{"formula": "amorphous In-Zn-O with In:Zn = 5:1", "case": "O atom (neighbours In at 2.09 Å (which has 4 O), In at 2.13 Å (4 O), In at 2.26 Å (6 O), In at 2.34 Å (6 O); 2.61 Å from the defect) at an O vacancy (charge +2; the missing O was bonded to 3 In and 1 Zn; nearest metals Zn at 2.5 Å, In at 2.6 Å, In at 2.7 Å, In at 2.7 Å and In at 3.0 Å)", "xc": "HSE06 ΔSCF on r2SCAN geometries", "remark": "not checked against measurements; a learned potential made the glass; without the cell's charged background, about 0.2 eV higher per unit of positive charge", "O 1s binding energy relative to the average for oxygen in the defect-free film [eV]": 0.84}
{"formula": "monoclinic hafnium dioxide", "sg": "P2₁/c", "case": "Mg–Cu complex (Mg_Hf–Cuᵢ), global-minimum configuration found for each charge state", "xc": "HSE06 hybrid DFT", "remark": "the supercell may bias an open shell's anisotropy; not checked against measurements", "minimum principal component of the elastic dipole tensor for q = 0 (positive = expansive) [eV]": 0.6, "median of the three elastic dipole tensor eigenvalues for the defect with charge 0 (positive when the crystal tends to expand) [eV]": 3.9, "largest eigenvalue of the defect force-dipole tensor at charge 0 (positive when the defect expands the lattice) [eV]": 9.7}
{"formula": "Si", "sg": "Fd-3m", "case": "under a constant hydrostatic pressure of 4 GPa, in tension along [100], other stresses relaxed, stress and strain counted from the hydrostatic state", "xc": "r2SCAN meta-GGA", "lateral strain normal to both the tensile axis and [010] at 30% elongation [%]": -8.7}
{"formula": "single GeSe sheet adopting the SnS crystal structure", "case": "at +2% strain along the zigzag axis with the other axis held, in a form with no polar shift, on the polar form's lattice", "xc": "r2SCAN+rVV10", "remark": "not checked against measurements", "total-energy difference E − E(polar) [meV per 4-atom cell]": 544.44}
{"formula": "aqueous conversion of [NbO(OH)(H2O)4]²⁺ (distorted octahedral, singlet) to [NbO(OH)(H2O)5]²⁺ (pentagonal bipyramidal, singlet)", "case": "balanced with H2O(l)", "xc": "r2SCAN-D4/SMD//B3LYP-D4 with no outer waters", "remark": "not checked against measurements", "standard Gibbs energy difference (products − reactants) at 25 °C [kJ mol⁻¹]": 10.2}
{"formula": "Si–Si bond cleavage by HF in water at the (100)-like SiF₂-Si edge site of the H-terminated Si10 cage cluster", "case": "associative pathway, 3 additional explicit waters, etchant concentration 1 mol/L", "xc": "r2SCAN-D4/SMD//B3LYP-D4", "remark": "this method missed its lab check; B3LYP-D4 and ωB97M-V disagree, so the saddle may be misplaced", "activation free energy at 25 °C (largest rise from the reactants or any earlier minimum) [kJ mol⁻¹]": 53.6, "base-10 logarithm of the per-bond Eyring rate in s⁻¹ at 25 °C and an etchant concentration of 1 mol L⁻¹": 3.4}
{"formula": "a proton bound to O at the 180° domain wall on (11-20) in R3c LiNbO3", "case": "the Y wall, charge +1, defect at (0.875, 0.25, 0.625) of the non-polar parent's rhombohedral cell, one defect per 82 Å² of wall", "xc": "r2SCAN+rVV10", "remark": "not checked against measurements; uncorrected for its images' field, which can attract the wall", "domain-wall binding energy of the defect (positive = bound) [eV]": 0.058, "absolute difference in defect energy between the two domains [eV]": 0.000}
{"formula": "the gas-phase dissociative ionization e⁻ + GeFI2 → GeI2⁺ + F + 2 e⁻", "xc": "B2GP-PLYP-D3(BJ)//ωB97X-D3(BJ)", "remark": "not checked against measurements", "thermochemical onset at 0 K [eV]": 12.29}
{"formula": "CH₃O adlayer on Si-terminated TiSi₂ (C54) (111)", "case": "simulation cell of 1.36 nm² in the surface plane", "xc": "rev-vdW-DF2", "electron work function at a surface coverage of 0.7 nm⁻² [eV]": 4.32, "average Bader charge per adsorbate at a coverage of 0.7 nm⁻² [e]": -0.83}
{"formula": "gas-phase reaction CuCp(OH2) → CuCp + H2O", "xc": "a collision-limit estimate on r2SCAN-D4//PBE0-D3(BJ)", "remark": "not checked against measurements", "upper limit of log10 k∞ (k∞ in s⁻¹) at 200 °C": 4.6, "upper limit of log10 k∞ (k∞ in s⁻¹) at 300 °C": 6.6, "upper limit of log10 k∞ (k∞ in s⁻¹) at 400 °C": 8.0}
{"formula": "dissociation of cyclic CH(SiCl₃)CHCHCHCH* into (Cp)* + SiCl₃* on Co/Si-terminated CoSi(100)", "xc": "r2SCAN+rVV10//rev-vdW-DF2", "remark": "not checked against measurements; the slab's lower magnetic state isn't used", "ΔE_rxn (species adsorbed separately) [eV]": -0.89}
{"formula": "ferroelectric Pca2_1 ZrO₂(001) film sandwiched between Mo(110) electrodes under short-circuit conditions", "case": "4 cation layers thick, bcc Mo strained to match the film, single domain with abrupt interfaces, polarization relative to cubic fluorite", "xc": "r2SCAN+rVV10", "remark": "not checked against measurements", "lower principal epitaxial strain of the electrode on the film (tensile positive) [%]": 1.2, "maximum principal strain of the electrode matched to the film (tensile positive) [%]": 3.0}
{"formula": "IGZO", "sg": "P2/m", "case": "Ga self-interstitial, Ga and Zn ordered in rows, charge +1, on the In site with 6 O at 2.15 to 2.21 Å, atom: In with 4 O at 2.10 to 2.17 Å, 3 Ga at 2.39 to 2.96 Å and 1 Zn at 2.94 Å, part of the defect", "xc": "r2SCAN meta-GGA", "remark": "metastable, as the same atoms form a lower defect", "In Bader charge q (ground state) [e]": 1.29}
{"formula": "amorphous Al₂O₃ surface with an OH density of 7.2 nm⁻²", "case": "MoCl5 adsorbed on a full inhibitor layer of hexanethiol (bound by HexSH + OH* → C6H13S* + H2O; 4.5 per nm²), less one molecule per cell,, surface cell area 1.11 nm², p = 10 Pa", "xc": "transition-state theory on HSE06-D3(BJ)//r2SCAN+rVV10", "remark": "not checked against measurements; one patch of a glass that a learned potential made; the slab has a lower form; with estimated vibrations", "log10(equilibrium coverage) of the molecularly adsorbed species at 400 °C, as a fraction of sites and with reactions neglected": -6.8}
{"formula": "gallium(III) nitride", "case": "As–vacancy complex (As_N–v_Ga), overall spin moment 0 μB when the defect charge is -1, 1 μB when it is -2", "xc": "DD-r2SCAN", "remark": "the same atoms are lower as another defect; a lower electronic state was found; one charge is never the lowest (negative U); such values missed their lab check", "emission linewidth at 0 K for hole capture by the -2 charge state [eV]": 0.35}
{"formula": "the gas-phase ion-pair formation e⁻ + TiH2F2 → TiHF2⁺ + H⁻ + e⁻", "xc": "B2GP-PLYP-D3(BJ)//ωB97X-D3(BJ)", "remark": "not checked against measurements", "thermochemical onset at 0 K [eV]": 10.80}
{"formula": "M-phase (P21/c) ZrO₂ (100) film with 6 layers of metal ions and vacuum on both sides", "case": "each surface carrying 2 added HCl per 28 Å²", "xc": "r2SCAN on r2SCAN+rVV10 geometries", "remark": "not checked against measurements; sensitive to the arrangement of H", "magnitude of the vacuum-level step across the film [eV]": 0.00}
{"formula": "amorphous Si₃N₄ film surface with NH₂ and NH site densities of 4.3 and 4.3 nm⁻², respectively", "case": "reaction N-H* + HfCl4 → N-HfCl3* + HCl at a full inhibitor layer of acetylacetone (enol) (bound by Hacac + NH2* → C5H7O2* + NH3; 3.4 per nm²), less one molecule per cell,, lateral cell area: 1.16 nm²", "xc": "ωB97M-V//r2SCAN+rVV10", "remark": "not checked against measurements; its edge-sharing tetrahedra may be unusually reactive; one patch of a glass that a learned potential made; the separated products may be too high; the slab has a lower form", "reaction energy including product desorption, relative to the separated reactants [eV]": 0.29}
{"formula": "Ru adatom on freestanding pristine 1H-WSe₂ monolayer, biaxially stretched by 6%", "xc": "r2SCAN+rVV10", "remark": "this method missed its lab check", "E_b at the lowest-energy site, relative to the free atom (positive = bound) [eV]": 3.79, "energy at the top of the pass-through barrier, relative to the atom far from the sheet [eV]": -2.55, "relative energy of the deepest site (zero: Ru atom in its bulk) [eV]": 2.88, "formation energy of the pass-through transition state, referenced to bulk Ru [eV]": 4.13}
{"formula": "gaseous RuF(CO)3⁻", "case": "singlet, anion of: tricarbonylfluororuthenium", "xc": "ωB97X-D3(BJ)", "vibrational zero-point energy [eV]": 0.722, "smallest harmonic wavenumber [cm^-1]": 57, "ω_max (harmonic) [cm^-1]": 2086}
{"formula": "trimethyl(pyrrolidino)silane adsorbed on Si0.5Ge0.5(100)-(2×1), with one H on each dimer atom", "case": "adsorbed without dissociation, 0.82/nm²", "xc": "rev-vdW-DF2//r2SCAN+rVV10", "remark": "not checked against measurements; one random arrangement of the alloy", "E_ads (negative for stable adsorption) [eV]": -0.53}
{"formula": "gaseous TiH2F2", "case": "name: difluorodihydridotitanium", "xc": "CCSD(T)//ωB97X-D3(BJ)", "remark": "not checked against measurements", "vertical ionization energy [eV]": 11.96, "IP_ad (cation rearranges during geometry optimization) [eV]": 8.18, "vertical electron affinity EA_v [eV]": 1.30, "AEA [eV]": 1.74, "vertical detachment energy of the anion [eV]": 2.06}
{"formula": "CH₃NC(CH₂)NCH₂(a) → CH₃NC(CH₂)N(a) + CH₂(a) at the Si-terminated NiSi₂(111) surface", "xc": "RPBE//rev-vdW-DF2", "transition-state energy relative to the adsorbed reactant [eV]": 1.20}
{"formula": "one Ti atom on free-standing monolayer 1H-MoS2 with two neighbouring S vacancies in the upper face", "case": "where it lands from above", "xc": "r2SCAN+rVV10", "remark": "this method missed its lab check", "signed height from the midplane of the layer, positive above [Å]": 1.87}
{"formula": "C + W system (two neutral atoms in free space)", "case": "lowest-energy state found, with respect to the isolated atoms", "xc": "scalar-relativistic LDA", "remark": "not checked against measurements", "interaction potential at an internuclear distance of 0.2 Å [eV]": 7052.5, "interaction potential at an internuclear distance of 0.25 Å [eV]": 4291.8, "interaction potential at an internuclear distance of 0.3 Å [eV]": 2794.5, "interaction potential at an internuclear distance of 0.35 Å [eV]": 1884.2, "interaction potential at an internuclear distance of 0.4 Å [eV]": 1301.8, "interaction potential at an internuclear distance of 0.45 Å [eV]": 922.5}
{"formula": "amorphous In-Ga oxide (In:Ga = 1:5)", "case": "O atom (bonded to 3 Ga at 1.82 to 1.89 Å), defect-free, quenched sample 1", "xc": "HSE06 on r2SCAN geometries", "remark": "such values missed their lab check; a learned potential made the glass", "¹⁷O quadrupolar coupling constant C_Q [MHz]": 5.47}
{"formula": "SiH₃Cl adsorption complex on clean Mo(110)", "case": "adsorbed without dissociation, 0.89/nm²", "xc": "r2SCAN+rVV10", "remark": "at best metastable, as a reacted form is lower in r2SCAN+rVV10", "d_min(Si_ads-Mo_surf) [Å]": 2.49, "d_min(H_ads-Mo_surf) [Å]": 1.81, "largest change in Si–H bond distance upon adsorption [Å]": 0.260, "largest change in Si–Cl bond distance upon adsorption [Å]": 0.002}
{"formula": "Ni at the Σ5 (210)[001] symmetric tilt grain boundary in fcc Rh", "case": "substituting for Rh, 6.19 solute atoms per nm²", "xc": "DFT (PBEsol)", "remark": "the solute changed the boundary's structure; the functionals differ on the solute's moment", "moment on the Ni solute atom [μ_B]": 0.00}
{"formula": "Si(OH)₂F-NHSiH₃ + H2O reaction in aqueous solution (Si–N cleavage, silicon nitride cluster model)", "case": "associative mechanism, in pure water, 3 extra water molecules treated explicitly", "xc": "ωB97M-V/SMD//B3LYP-D4", "remark": "this method missed its lab check; in ωB97M-V/SMD it lies below a neighboring minimum, so is no barrier from that side", "relative Gibbs energy of TS2 (hydrogen transfer, 25 °C, separated reactants as zero) [kJ mol⁻¹]": 44.8}
{"formula": "(001)-oriented ferroelectric BaTiO₃ film (P4mm) sandwiched between short-circuited rhodium-terminated RhAl(001) electrodes", "case": "16 cation planes thick, ending in TiO2 below and BaO above, CsCl-type RhAl strained to fit the film, abrupt single-domain model, polarized toward the top interface", "xc": "PBEsol with a finer k-mesh on r2SCAN+rVV10 geometries", "remark": "the same calculation in HSE06 missed its lab check; the electrode is strained by up to 5.7%; a band edge may be pinned at the Fermi level", "electron injection barrier at the electrode from which the polarization points away [eV]": 0.26, "electron barrier Φ_e at the interface with positive bound polarization charge [eV]": 0.43, "hole barrier height for polarization directed away from the interface [eV]": 1.57, "hole Schottky barrier height with polarization pointing toward the interface [eV]": 1.39}
{"formula": "vapor-phase conversion of WCl₆ and Zn(C₂H₅)₂ into W(C₂H₅)Cl₅ and Zn(C₂H₅)Cl by exchange of ligands", "xc": "ωB97X-D3(BJ)", "length of the first reactant's tungsten–chlorine bond undergoing reaction [Å]": 2.27, "Mayer bond order (MBO) of the reactive W–Cl bond in the first reactant": 1.17, "Hirshfeld charge q_W in reactant 1 [e]": 0.57, "second reactant's reacting Zn–C bond length [Å]": 1.96, "Zn–C Mayer bond order in the second reactant (reacting bond)": 0.97, "net atomic charge of Zn in the second reactant from Hirshfeld analysis [e]": 0.48}
{"formula": "[Ga(C₂H₈N₂)(OH)(H₂O)₃]2+ in water", "case": "octahedral, singlet, ligand bound by 2 amine N; ligand, in any protonation state: ethylenediamine", "xc": "ωB97M-V/SMD//B3LYP-D4 with no outer waters", "intrinsic atomic orbital partial charge on gallium [e]": 1.29, "intrinsic atomic orbital charge on the ethylenediamine ligand [e]": 0.62, "IAO group charge averaged over the water ligands [e]": 0.21, "q_IAO(OH ligand) [e]": -0.55, "most positive H atomic charge (IAO) [e]": 0.444}